ZrNiP$_{2}$ (P4/nmm, tetragonal), geometry optimized at the r²SCAN level by r2SCAN meta-GGA → product ρλ of resistivity and mean free path (constant mean free path, along a) 15.2 ×10⁻¹⁶ Ω m², product ρλ of resistivity and mean free path (constant mean free path, along c) 56.1 ×10⁻¹⁶ Ω m², product ρλ of resistivity and mean free path (constant mean free path, from the conductivity's mean over directions) 20.1 ×10⁻¹⁶ Ω m²
MgZn2-type ZrRe$_{2}$, geometry optimized at the r²SCAN level by HSE06 hybrid DFT → product ρλ of resistivity and mean free path (constant mean free path, along a) 12.9 ×10⁻¹⁶ Ω m², product ρλ of resistivity and mean free path (constant mean free path, along c) 10.5 ×10⁻¹⁶ Ω m², product ρλ of resistivity and mean free path (constant mean free path, from the conductivity's mean over directions) 12.0 ×10⁻¹⁶ Ω m²
Pd$_{5}$AlI$_{2}$ (I4/mmm, tetragonal), geometry optimized at the r²SCAN level by r2SCAN+SOC (remark: without dispersion, so weakly bound layers or chains may lie too far apart) → product ρλ of resistivity and mean free path (constant mean free path, along a) 31.0 ×10⁻¹⁶ Ω m², product ρλ of resistivity and mean free path (constant mean free path, along c) 228 ×10⁻¹⁶ Ω m², product ρλ of resistivity and mean free path (constant mean free path, from the conductivity's mean over directions) 43.5 ×10⁻¹⁶ Ω m²
LuAuGe (P6$_{3}$mc, hexagonal), geometry optimized at the r²SCAN level by r2SCAN+SOC → product ρλ of resistivity and mean free path (constant mean free path, along a) 114 ×10⁻¹⁶ Ω m², product ρλ of resistivity and mean free path (constant mean free path, along c) 210 ×10⁻¹⁶ Ω m², product ρλ of resistivity and mean free path (constant mean free path, from the conductivity's mean over directions) 135 ×10⁻¹⁶ Ω m²
Ba$_{7}$Al$_{13}$ (P$\bar{3}$m1, trigonal), geometry optimized at the r²SCAN level by r2SCAN meta-GGA → product ρλ of resistivity and mean free path (constant mean free path, along a) 25.0 ×10⁻¹⁶ Ω m², product ρλ of resistivity and mean free path (constant mean free path, along c) 80.0 ×10⁻¹⁶ Ω m², product ρλ of resistivity and mean free path (constant mean free path, from the conductivity's mean over directions) 32.4 ×10⁻¹⁶ Ω m²
LuNi (Pnma, orthorhombic), r2SCAN-optimized geometry with lattice parameters b < c < a by r2SCAN meta-GGA → product ρλ of resistivity and mean free path (constant mean free path, along a) 12.7 ×10⁻¹⁶ Ω m², product ρλ of resistivity and mean free path (constant mean free path, along b) 10.2 ×10⁻¹⁶ Ω m², product ρλ of resistivity and mean free path (constant mean free path, along c) 24.3 ×10⁻¹⁶ Ω m², product ρλ of resistivity and mean free path (constant mean free path, from the conductivity's mean over directions) 13.8 ×10⁻¹⁶ Ω m²
LaNi$_{2}$Si$_{2}$ (I4/mmm, tetragonal), geometry optimized at the r²SCAN level by HSE06 hybrid DFT → product ρλ of resistivity and mean free path (constant mean free path, along a) 12.6 ×10⁻¹⁶ Ω m², product ρλ of resistivity and mean free path (constant mean free path, along c) 9.72 ×10⁻¹⁶ Ω m², product ρλ of resistivity and mean free path (constant mean free path, from the conductivity's mean over directions) 11.4 ×10⁻¹⁶ Ω m²
LuAu$_{2}$In (Fm$\bar{3}$m, cubic), geometry optimized at the r²SCAN level by r2SCAN meta-GGA → product ρλ of resistivity and mean free path (constant mean free path) 10.9 ×10⁻¹⁶ Ω m²